First-principles data

CsNa2Bi in Pmmn by HSE06 with spin-orbit coupling -> calculated VBM–CBM gap 0.08 eV